DFT results

a-In–Ga–Zn–O with cation ratio In:Ga:Zn = 5:1:6, O atom (bonded to 4 Zn at 1.95 to 2.10 Å), undefected host, quenched structure no. 3 | HSE06 on r²SCAN geometries (remark: such values missed their lab check; a learned potential made the glass) | nuclear quadrupole coupling constant C_Q of ¹⁷O: 1.39 MHz
In-Ga-O in the amorphous phase (In:Ga at. ratio 3:1), O atom (bonded to 4 In; 3.42 Å from the defect) at an O vacancy (charge +2; the missing O was bonded to 3 In and 1 Ga; nearest metals In at 2.4 Å, In at 2.4 Å, In at 2.7 Å, Ga at 3.0 Å and Ga at 3.5 Å) | LAK on r²SCAN geometries (remark: such values missed their lab check; a learned potential made the glass; includes a lasting rearrangement of the glass) | nuclear quadrupole coupling constant C_Q of ¹⁷O: -1.97 MHz
In-Zn-O in the amorphous phase (In:Zn at. ratio 5:1), O atom (of a hydroxyl; neighbours In at 2.26 Å (which has 6 O), In at 2.32 Å (5 O), In at 2.41 Å (6 O); H at 0.990 Å; 0.99 Å from the defect) at interstitial H (charge +1; as a hydroxyl; nearest metals In at 2.6 Å, In at 2.7 Å, In at 2.9 Å, In at 3.0 Å and In at 3.2 Å) | LAK on r²SCAN geometries (remark: such values missed their lab check; a learned potential made the glass; the sign means little, as η is near 1) | nuclear quadrupole coupling constant C_Q of ¹⁷O: -4.91 MHz | η (EFG): 0.82
Ga2O3 with an amorphous structure, O atom (bonded to 3 Ga; to 2 Ga without the defect; 3.43 Å from the defect) at an O vacancy (charge 0; the missing O was bonded to 3 Ga; nearest metals Ga at 1.3 Å, Ga at 1.7 Å, Ga at 2.4 Å, Ga at 3.3 Å and Ga at 3.7 Å) | HSE06 on r²SCAN geometries (remark: such values missed their lab check; a learned potential made the glass) | nuclear quadrupole coupling constant C_Q of ¹⁷O: 5.11 MHz
InGaZnO4 (amorphous, low density, 5.24 g/cm³), O atom (bonded to 2 In and 1 Ga; to 2 In, 1 Ga and 1 Zn without the defect; 2.97 Å from the defect) at interstitial H (charge -1; as H on metal; nearest metals Zn at 1.8 Å, In at 1.9 Å, Zn at 2.7 Å, Ga at 2.7 Å and In at 2.8 Å) | HSE06 on r²SCAN geometries (remark: such values missed their lab check; a learned potential made the glass; usually not the lowest form at this charge; includes a lasting rearrangement of the glass) | nuclear quadrupole coupling constant C_Q of ¹⁷O: 2.69 MHz
a-In–Ga–Zn–O with cation ratio In:Ga:Zn = 4:2:3, O atom (bonded to 1 Ga and 2 Zn; 2.71 Å from the defect) at an O vacancy holding one H (charge -1; as H on metal; the missing O was bonded to 2 In and 1 Zn; nearest metals In at 1.7 Å, In at 2.1 Å, Zn at 2.1 Å, In at 3.4 Å and In at 3.5 Å) | LAK on r²SCAN geometries (remark: such values missed their lab check; a learned potential made the glass; metals trap two of the electrons, and in HSE06 such forms are almost never as stable as charge +1) | nuclear quadrupole coupling constant C_Q of ¹⁷O: 4.12 MHz
Ga-Zn-O in the amorphous phase (Ga:Zn at. ratio 5:1), O atom (bonded to 2 Ga and 1 Zn at 1.82 to 2.12 Å), undefected host, quenched structure no. 1 | r2SCAN (remark: such values missed their lab check; a learned potential made the glass) | nuclear quadrupole coupling constant C_Q of ¹⁷O: 5.27 MHz | η (EFG): 0.64
a-In–Ga–Zn–O with cation ratio In:Ga:Zn = 10:1:1, O atom (bonded to 4 In at 2.19 to 2.36 Å), undefected host, quenched structure no. 3 | r²SCAN with semicore states (remark: such values missed their lab check; a learned potential made the glass) | nuclear quadrupole coupling constant C_Q of ¹⁷O: -1.48 MHz
In-Zn-O in the amorphous phase (In:Zn at. ratio 1:1), O atom (bonded to 2 In and 1 Zn at 1.99 to 2.12 Å), undefected host, quenched structure no. 1 | r2SCAN (remark: such values missed their lab check; a learned potential made the glass; the sign means little, as η is near 1) | nuclear quadrupole coupling constant C_Q of ¹⁷O: -3.46 MHz | η (EFG): 0.98
a-In–Ga–Zn–O with cation ratio In:Ga:Zn = 1:1:2, O atom (bonded to 2 In and 1 Ga; 3.02 Å from the defect) at interstitial H (charge -1; as a hydroxyl; nearest metals Zn at 2.5 Å, Zn at 2.6 Å, Ga at 2.9 Å, In at 3.4 Å and Ga at 3.5 Å) | HSE06 on r²SCAN geometries (remark: such values missed their lab check; a learned potential made the glass; metals trap two of the electrons, and in HSE06 such forms are almost never as stable as charge +1) | nuclear quadrupole coupling constant C_Q of ¹⁷O: 6.07 MHz
a-In–Ga–Zn–O with cation ratio In:Ga:Zn = 1:2:1, O atom (bonded to 2 Ga and 1 Zn; 3.19 Å from the defect) at interstitial H (charge -1; as a hydroxyl; nearest metals Ga at 2.5 Å, Ga at 2.6 Å, Zn at 2.6 Å, In at 2.8 Å and Ga at 2.8 Å) | LAK on r²SCAN geometries (remark: such values missed their lab check; a learned potential made the glass; it may ionize in a larger cell; metals trap two of the electrons, and in HSE06 such forms are almost never as stable as charge +1) | nuclear quadrupole coupling constant C_Q of ¹⁷O: 4.53 MHz
a-In–Ga–Zn–O with cation ratio In:Ga:Zn = 2:1:1, O atom (bonded to 2 In and 1 Ga at 1.87 to 2.13 Å), undefected host, quenched structure no. 1 | LAK on r²SCAN geometries (remark: such values missed their lab check; a learned potential made the glass) | nuclear quadrupole coupling constant C_Q of ¹⁷O: 1.99 MHz
amorphous In-Ga-Zn oxide (In:Ga:Zn = 5:1:3), O atom (bonded to 3 In and 1 Zn; 3.13 Å from the defect) at an O vacancy holding one H (charge -1; as H on metal; the missing O was bonded to 2 In, 1 Ga and 1 Zn; nearest metals In at 1.8 Å, In at 1.9 Å, In at 2.7 Å, In at 3.3 Å and Ga at 3.6 Å) | LAK on r²SCAN geometries (remark: such values missed their lab check; a learned potential made the glass; it may ionize in a larger cell; metals trap two of the electrons, and in HSE06 such forms are almost never as stable as charge +1) | nuclear quadrupole coupling constant C_Q of ¹⁷O: 2.14 MHz
a-In–Ga–Zn–O with cation ratio In:Ga:Zn = 3:1:2, O atom (bonded to 1 In and 2 Ga; to 1 In and 3 Ga without the defect; 1.79 Å from the defect) at an O vacancy (charge +2; the missing O was bonded to 2 In and 1 Ga; nearest metals Ga at 2.4 Å, In at 2.6 Å, Ga at 3.2 Å, In at 3.3 Å and Zn at 3.4 Å) | LAK on r²SCAN geometries (remark: such values missed their lab check; a learned potential made the glass) | nuclear quadrupole coupling constant C_Q of ¹⁷O: 3.72 MHz
amorphous In-Ga-Zn oxide (In:Ga:Zn = 1:4:1), O atom (bonded to 2 Ga and 1 Zn; 3.19 Å from the defect) at an O vacancy (charge 0; the missing O was bonded to 3 Ga; nearest metals Ga at 1.6 Å, Ga at 1.7 Å, Ga at 2.4 Å, Ga at 2.8 Å and Ga at 3.2 Å) | r2SCAN (remark: such values missed their lab check; a learned potential made the glass) | nuclear quadrupole coupling constant C_Q of ¹⁷O: 3.48 MHz | η (EFG): 0.78
In2O3 with an amorphous structure, O atom (bonded to 4 In; 3.68 Å from the defect) at interstitial H (charge +1; as a hydroxyl; nearest metals In at 2.9 Å, In at 2.9 Å, In at 2.9 Å, In at 3.1 Å and In at 3.1 Å) | r2SCAN (remark: such values missed their lab check; a learned potential made the glass) | nuclear quadrupole coupling constant C_Q of ¹⁷O: -2.87 MHz | η (EFG): 0.47
In-Zn-O in the amorphous phase (In:Zn at. ratio 1:5), O atom (bonded to 4 Zn at 1.87 to 1.98 Å), undefected host, quenched structure no. 1 | HSE06 on r²SCAN geometries (remark: such values missed their lab check; a learned potential made the glass; the sign means little, as η is near 1) | nuclear quadrupole coupling constant C_Q of ¹⁷O: -1.44 MHz
In-Ga-O in the amorphous phase (In:Ga at. ratio 2:1), O atom (bonded to 3 In and 1 Ga; 2.89 Å from the defect) at an O vacancy holding one H (charge -1; as H on metal; the missing O was bonded to 2 In and 1 Ga; nearest metals In at 1.8 Å, In at 2.2 Å, Ga at 2.9 Å, Ga at 3.2 Å and Ga at 3.2 Å) | r2SCAN (remark: such values missed their lab check; a learned potential made the glass; it may ionize in a larger cell; metals trap two of the electrons, and in HSE06 such forms are almost never as stable as charge +1) | nuclear quadrupole coupling constant C_Q of ¹⁷O: -3.66 MHz | η (EFG): 0.22
Ga-Zn-O in the amorphous phase (Ga:Zn at. ratio 1:2), O atom (bonded to 1 Ga and 3 Zn; 3.38 Å from the defect) at interstitial H (charge +1; as a hydroxyl; nearest metals Zn at 2.3 Å, Zn at 2.4 Å, Ga at 2.5 Å, Zn at 2.5 Å and Zn at 2.6 Å) | HSE06 on r²SCAN geometries (remark: such values missed their lab check; a learned potential made the glass) | nuclear quadrupole coupling constant C_Q of ¹⁷O: 3.39 MHz
In-Ga-O in the amorphous phase (In:Ga at. ratio 1:5), O atom (bonded to 2 In and 2 Ga at 1.94 to 2.41 Å), undefected host, quenched structure no. 1 | HSE06 on r²SCAN geometries (remark: such values missed their lab check; a learned potential made the glass) | nuclear quadrupole coupling constant C_Q of ¹⁷O: -1.64 MHz
a-In–Ga–Zn–O with cation ratio In:Ga:Zn = 1:3:2, O atom (bonded to 2 In, 1 Ga and 1 Zn; 3.81 Å from the defect) at interstitial H (charge +1; as a hydroxyl; nearest metals Ga at 2.4 Å, In at 2.7 Å, In at 2.7 Å, Ga at 3.0 Å and Zn at 3.3 Å) | r2SCAN (remark: such values missed their lab check; a learned potential made the glass) | nuclear quadrupole coupling constant C_Q of ¹⁷O: -3.06 MHz | η (EFG): 0.55
a-In–Ga–Zn–O with cation ratio In:Ga:Zn = 1:1:4, O atom (bonded to 1 In and 3 Zn; 3.45 Å from the defect) at interstitial H (charge -1; as a hydroxyl; nearest metals Zn at 2.5 Å, Zn at 2.5 Å, Zn at 2.5 Å, Zn at 2.6 Å and Zn at 3.1 Å) | HSE06 on r²SCAN geometries (remark: such values missed their lab check; a learned potential made the glass; metals trap two of the electrons, and in HSE06 such forms are almost never as stable as charge +1) | nuclear quadrupole coupling constant C_Q of ¹⁷O: 2.73 MHz
Ga-Zn-O in the amorphous phase (Ga:Zn at. ratio 1:1), O atom (bonded to 2 Ga and 1 Zn; 2.93 Å from the defect) at interstitial H (charge -1; as H on metal; nearest metals Ga at 1.6 Å, Zn at 2.4 Å, Ga at 3.0 Å, Ga at 3.2 Å and Zn at 3.3 Å) | LAK on r²SCAN geometries (remark: such values missed their lab check; a learned potential made the glass; usually not the lowest form at this charge) | nuclear quadrupole coupling constant C_Q of ¹⁷O: 4.72 MHz
a-In–Ga–Zn–O with cation ratio In:Ga:Zn = 3:2:1, O atom (bonded to 3 In at 2.10 to 2.14 Å), undefected host, quenched structure no. 1 | HSE06 on r²SCAN geometries (remark: such values missed their lab check; a learned potential made the glass) | nuclear quadrupole coupling constant C_Q of ¹⁷O: 5.61 MHz